Relaxed structures from a DFT study of the etch step *Ti + *OH + HBr(g) → *Ti-Br + H2O(g) (HBr turning OH into H2O) on hydroxylated anatase TiO2(001), with 4.7 terminal OH per nm²

They can include metastable forms and reference structures, such as a clean host or a free molecule. Learned potentials proposed many of the starting structures, and made any amorphous part.

A slab (BrH11O77Ti36), relaxed in r2SCAN+rVV10 with the first 63 atoms held:
125
Lattice="11.3252 0 0 0 11.3252 0 0 0 27.5" pbc="T T F"
H 8.209 0.358 6
H 1.219 0.565 6.51
H 5.074 3.08 6.616
O 7.602 0.597 6.709
H 11.316 2.146 6.725
O 0.296 0.587 6.818
O 3.492 0.589 6.821
H 3.692 1.567 6.768
H 7.426 2.144 6.76
O 11.254 3.138 6.788
O 4.137 3.077 6.883
O 7.269 3.125 6.881
O 0.017 5.879 7.621
O 3.733 5.895 7.627
O 7.56 5.909 7.598
O 11.28 9.149 7.622
O 3.805 9.166 7.598
O 7.571 9.197 7.658
Ti 11.31 4.165 8.206
Ti 3.755 10.856 8.22
Ti 7.536 10.867 8.233
Ti 3.772 4.221 8.28
Ti 7.527 4.213 8.252
Ti 11.322 10.812 8.269
Ti -0.001 7.499 8.414
Ti 3.772 7.538 8.405
Ti 7.549 7.511 8.417
O 5.666 11.151 8.643
O 1.909 3.917 8.657
O 9.411 4.004 8.693
O 9.453 11.131 8.65
O 5.644 4.198 8.778
O 5.663 7.532 8.775
O 9.434 7.519 8.785
O 1.884 7.566 8.78
O 1.871 10.9 8.752
O 3.765 3.738 10.233
O 7.541 3.722 10.218
O 11.323 3.737 10.187
O 7.551 11.246 10.197
O 11.315 11.25 10.237
O 3.781 11.277 10.204
O 3.774 7.502 10.328
O 7.546 7.479 10.333
O 11.324 7.494 10.337
Ti 1.874 3.714 10.639
Ti 9.431 3.734 10.633
Ti 5.655 11.305 10.639
Ti 9.438 11.298 10.65
Ti 5.659 3.75 10.664
Ti 1.887 7.501 10.727
Ti 5.658 7.518 10.728
Ti 9.437 7.509 10.728
Ti 1.89 11.271 10.658
O 1.876 1.839 11.058
O 5.665 1.846 11.059
O 9.434 1.844 11.06
O 1.883 5.615 11.093
O 5.657 5.631 11.125
O 9.435 5.617 11.103
O 1.894 9.389 11.119
O 5.66 9.404 11.093
O 9.427 9.398 11.096
O 1.858 11.293 12.649
O 5.675 11.293 12.608
O 9.44 11.295 12.639
O 1.875 3.719 12.67
O 5.656 3.724 12.693
O 9.439 3.728 12.683
O 1.893 7.502 12.695
O 5.654 7.521 12.699
O 9.426 7.511 12.679
Ti 1.871 9.407 13.03
Ti 5.669 9.414 13.02
Ti 9.429 9.416 13.025
Ti 5.657 1.836 13.084
Ti 1.879 1.85 13.103
Ti 9.434 1.871 13.098
Ti 1.885 5.592 13.116
Ti 5.661 5.593 13.129
Ti 9.431 5.611 13.129
O 7.549 9.401 13.421
O 11.315 9.372 13.422
O 3.77 9.461 13.396
O 3.764 1.824 13.519
O 7.557 1.819 13.515
O 3.774 5.639 13.543
O 11.314 1.815 13.554
O 0.006 5.617 13.554
O 7.533 5.619 13.566
O 5.668 1.494 14.995
O 9.436 5.926 15.041
O 9.434 9.407 14.98
O 1.878 9.454 14.976
O 5.659 9.483 14.967
O 1.883 1.684 15.077
O 9.419 1.707 15.097
O 1.914 5.789 15.082
O 5.626 5.763 15.115
Ti 7.545 9.399 15.345
Ti 11.317 9.387 15.339
Ti 3.772 9.468 15.293
Ti 0.003 1.423 15.529
Ti 3.782 1.419 15.506
Ti 7.55 1.393 15.484
Ti 3.77 6.09 15.516
Ti 11.324 6.054 15.535
Ti 7.549 6.059 15.553
O 3.783 7.775 15.983
O 0.036 7.778 16.128
O 7.496 7.78 16.131
O 3.739 11.063 16.138
O 7.584 11.055 16.128
O 11.297 11.084 16.103
O 7.257 2.491 16.935
O 11.291 5.014 16.934
O 3.996 2.407 16.954
H 7.58 4.053 17.047
O 7.634 5.044 16.975
O 0.013 2.444 17.066
H 11.315 4.03 17.077
H 6.345 2.462 17.269
H 3.797 3.31 17.288
Br 3.666 5.308 17.819
H 11.092 2.063 17.914
